atomic tin at the coherent boundary between (111)-oriented Cu and two-layer h-BN, areal solute density 1/0.66 nm⁻², commensurate 1:1 surface cells, θ = 0°, ε(BN) = 0.7%, 0.7% | r²SCAN+rVV10 (remark: not checked against measurements; an idealized interface, with no sites tried inside the BN; includes a transfer of charge that parted faces wouldn't have) | free-surface segregation energy of a solute from a substitutional site in bulk Cu to the BN fracture surface (negative if bound) 2.46 eV
short-circuited capacitor of tetragonal P4mm BaTiO$_{3}$(001) with Ir-terminated IrAl(001) electrodes, abrupt interfaces, CsCl-type IrAl strained to match a single-domain, BaO-terminated film of 17 cation planes | HSE06 band edges on the r²SCAN+rVV10 line-up (remark: this method missed its lab check; the electrode is strained by up to 6.2%; carriers spilled into the film in r2SCAN+rVV10, so barriers and fields reflect a pinned band edge, not the interface) | electron barrier Φ$_{e}$ at the interface with negative bound polarization charge 0.06 eV | Φ$_{n}$ (P pointing toward the interface) 1.06 eV | hole barrier height for polarization directed away from the interface 3.29 eV | hole barrier Φ$_{h}$ at the interface with positive bound polarization charge 2.29 eV
AlB2-type ScB2 (P6/mmm) | r²SCAN (remark: not checked against measurements) | total EPC strength λ 0.318 | transport e-ph coupling strength in the a direction, λ$_{tr}$,a 0.366 | λ$_{tr}$ along the c axis 0.363 | logarithmic average phonon frequency ω$_{log}$ 53.5 meV
the gas-phase dissociative ionization e⁻ + HfF3(NH2) → HfF2(NH2) + F⁺ + 2 e⁻ | r²SCAN-D4//ωB97X-D3(BJ) (remark: not checked against measurements) | 0 K thermochemical threshold energy 24.39 eV
MgO (Fm-3m), N on O's site next to a vacancy of Mg, in its lowest form at each charge | HSE06 (remark: the supercell may bias an open shell's anisotropy; not checked against measurements) | minimum dE_f/dε over defect orientations for biaxial tensile strain in the (001) plane, q = -2, E$_{F}$ at the VBM -129 meV/% | upper bound over defect orientations of the formation energy change per unit tensile biaxial strain in the (001) plane, charge -2, Fermi level at VBM -93 meV/% | strain derivative of the defect formation energy for uniaxial stress along [110] (tensile strain positive), charge state -2, E$_{F}$ at the VBM, minimum over defect orientations -61 meV/% | maximum strain derivative of the defect formation energy over orientations, uniaxial tension along [110], charge state -2, Fermi level at the VBM -44 meV/%
W (Im$\bar{3}$m), F interstitial at the 1/2⟨111⟩ edge dislocation, b = 1/2⟨111⟩, line direction ⟨112⟩, slip plane (110), defect spacing of 7.7 Å along the line | r²SCAN on PBEsol geometries (remark: this method missed its lab check) | segregation energy to the dislocation, sign chosen so that positive means attraction 3.92 eV
reaction Cu(hfac)(cod)* + H* → Cu(cod)* + Hhfac* on Cu(111), Hhfac: hexafluoroacetylacetone (enol), cod: 1,5-cyclooctadiene, hfac: hexafluoroacetylacetonate | optB88-vdW//rev-vdW-DF2 (remark: this method puts whole depositions too far uphill) | Δ$_{r}$E for separately adsorbed species 0.10 eV
O-precovered Ru(0001) (0.25 ML, hcp sites, 2×2), surface O atom (bonded to Ru, and to Si of the adsorbate; 0.9 Å above the adsorbate-free surface's top heavy atom) beside reacted SiH3(NiPr2) (split into C6H14NSi (on O and Ru) and 3 × H (on Ru)), adsorbed at an areal density of 0.99/nm² | PBEsol ΔSCF on r²SCAN+rVV10 geometries (remark: its lab check passed, but had no case like this; other products may be lower) | oxygen 1s electron binding energy below the Fermi level after calibration against a single experimental peak 529.39 eV
reaction Ti(CH3CH(CH3)O)4(g) + 2 SiH2I2(g) → TiSi2(s) + 4 CH3C(CH3)O(g) + 2 H2(g) + 4 HI(g) | RPBE//rev-vdW-DF2 (remark: this method missed its lab check, putting depositions too far uphill) | E$_{elec}$(products) − E$_{elec}$(reactants) 6.84 eV | reaction Gibbs energy at 200 °C with all gaseous species at partial pressures of 1 bar 1.16 eV | reaction Gibbs energy at 300 °C with all gaseous species at partial pressures of 1 bar 0.15 eV | reaction Gibbs energy at 400 °C with all gaseous species at partial pressures of 1 bar -0.85 eV
rutile GeO$_{2}$, substitutional Hf on the Ge site (Hf$_{Ge}$), charge state q = 0 | r²SCAN | interatomic separation r(Hf-O) for the 2 O atoms closest to Hf 2.02 Å | radial force constant k$_{r}$ between Hf and each of its 2 nearest O neighbours 9.9 eV/Å² | Hf–O distance (3rd to 6th nearest O atoms) 2.02 Å | Hf–O bond-stretching force constant k (3rd–6th closest O atoms) 10.6 eV/Å²
amorphous phase of In-Ga-Zn-O with 2:1:3 cation stoichiometry, O atom (neighbours In at 2.13 Å (which has 5 O), In at 2.16 Å (6 O), In at 2.20 Å (4 O), In at 2.32 Å (5 O); 3.13 Å from the defect) at an O vacancy (charge +1; the missing O was bonded to 3 In and 1 Zn; nearest metals Zn at 1.9 Å, In at 2.1 Å, In at 2.6 Å, In at 2.6 Å and In at 3.2 Å) | HSE06 on r²SCAN geometries (remark: a learned potential made the glass; it may ionize in a larger cell; this form is never the stable one in HSE06) | s-like net spin within the atom's PAW radius 0.007 electrons | n$_{p}$↑ − n$_{p}$↓ within the atomic PAW sphere 0.048 electrons
(La, Mo) co-doped monoclinic ZrO$_{2}$ (P21/c) with 6.25% La and 3.12% Mo on the cation sites, zero stress, one Zr$_{29}$La$_{2}$MoO$_{64}$ special quasirandom structure (SQS) | PBEsol (remark: not checked against measurements) | orientationally averaged ε$_{∞}$ 5.42